DFT results

Q: What does transition-state theory on r²SCAN+rVV10 give for a single Ag adatom at a close-packed step of Pt(100) (remark: this method missed its lab check on barriers; the program warned about an electronic state)?
A: The k_terrace per path for hopping (T = 25 °C) is 1400 s⁻¹, the k_terrace per path for hopping (T = 100 °C) is 99000 s⁻¹, the k_terrace per path for hopping (T = 250 °C) is 1.3e+07 s⁻¹ and the k_terrace per path for hopping (T = 400 °C) is 1.9e+08 s⁻¹.

Q: What does one-shot HSE06 on r²SCAN+rVV10 orbitals and geometries give for a freestanding (-111)-oriented monoclinic ZrO2 (P21/c) thin film with a thickness of 6 cation layers (clean surfaces, 2 Ga substituting for Zr and 1 O vacancy per 44 Å² cell, dopants in the subsurface (second) cation layer) (remark: not checked against measurements; the k-mesh can miss a band edge)?
A: The ionization energy of the surface near the dopants is 7.70 eV, the ionization energy (IE) on the side opposite the dopants is 7.59 eV, the electron affinity of the surface near the dopants is 2.60 eV, the electron affinity (EA) at the face farther from the dopants is 2.49 eV and the theoretical VBM–CBM gap (counting any surface states) is 5.10 eV.

Task: estimate the DFT-r2SCAN result for Ti on Hf's site in HfC in Fm-3m (rich limits set by the pure elements or spontaneous vacancies, ignoring other compounds) (remark: not checked against measurements).
Answer: defect formation energy of dissolved Ti, Hf-rich chemical potentials, bulk Ti reference -0.25 eV and defect formation energy of dissolved Ti, C-rich chemical potentials, bulk Ti reference -1.69 eV

Task: estimate the r²SCAN molecular dynamics result for a recoiling P atom in cubic InP (indium(III) phosphide) in F-43m, no. 216 (single 17.2 eV recoil event, 4 In nearest neighbours, 144-atom supercell at 0 K, initial velocity ~3° from [-1-1-1] and 3° from the vector to one of those neighbours, aimed to miss the In atom 2.5 Å ahead by 0.1 Å) (remark: may be off, as a trajectory didn't conserve energy well).
Answer: time of maximum E_pot 247.5 fs, recoil atom displacement at peak potential energy 3.51 Å, minimum In–In distance reached in the cell 2.67 Å, d_min(In–P) reached in the cell 1.60 Å and minimum P–P distance reached in the cell 1.96 Å